{"compound": "Li2ZrTeO6", "space_group": "R3", "experiment": "band gap 4.06 eV", "method": "PBE0@PBE", "computed band gap [eV]": 5.5}
{"compound": "Bi2MnFeO6", "space_group": "R3", "method": "SCAN", "computed band gap [eV]": 0.0}
{"compound": "LiAgSbNbO6", "space_group": "R3", "method": "GGA-PBE", "computed band gap [eV]": 1.6}
{"compound": "Na3AsSe4", "space_group": "I-43m", "system": "in the Na3PSe4 lattice", "method": "HSE06+D3(BJ)", "computed band gap [eV]": 1.3}
{"compound": "ScGa3O6", "space_group": "R3", "system": "+2.25% strain applied along the [11-20] axis", "method": "GGA-PBE", "computed band gap [eV]": 3.0}
{"compound": "W3MoS2Se6", "space_group": "P3m1", "system": "-3% uniaxial strain along [1-100]", "method": "HSE06@PBE", "computed band gap [eV]": 1.1}
{"compound": "GeSi3C3Sn", "space_group": "Cm", "system": "+2.25% biaxial strain in the (001) plane", "method": "GGA-PBEsol", "computed band gap [eV]": 0.0}
{"compound": "Ru5NiGe3Si3", "space_group": "Imm2", "system": "+2.4% strain applied along the [010] axis", "method": "PBEsol+SOC", "computed band gap [eV]": 0.0}
{"compound": "Sc3Al2B3N8", "space_group": "Pmm2", "method": "rev-vdW-DF2", "computed band gap [eV]": 0.0}
{"compound": "TiSnTe4", "space_group": "P2/m", "system": "uniaxial [010] strain of +2%, laterally clamped", "method": "PBE+D3(BJ)", "computed band gap [eV]": 0.0}
{"compound": "BaSrRuO4", "space_group": "I4mm", "system": "+2% equibiaxial strain in (001), other strain components zero", "method": "GGA-PBE", "computed band gap [eV]": 0.0}
{"compound": "WTiCN", "space_group": "P-3m1", "system": "under biaxial strain of -1.5% in the (0001) plane", "method": "GGA-PBE", "computed band gap [eV]": 0.0}
{"compound": "3C-SiC", "system": "uniaxial [001] strain of +2.4%, laterally clamped", "experiment": "unstrained SiC (3C, F-43m): band gap 2.39 eV (298 K)", "method": "GFN1-xTB (tight binding)", "computed band gap [eV]": 1.9}
{"compound": "CdZnSiO4", "space_group": "Imma", "method": "GGA-PBE", "computed band gap [eV]": 1.2}
{"compound": "ordered W0.25Mo0.75Se2", "space_group": "P-6m2", "system": "strained +3% in shear between [0001] and [11-20]", "method": "PBE+D3(BJ)", "computed band gap [eV]": 0.7}
{"compound": "ZnSiN2", "space_group": "R3m", "system": "pressurized to 10 GPa", "method": "HSE06 hybrid DFT", "computed band gap [eV]": 2.2}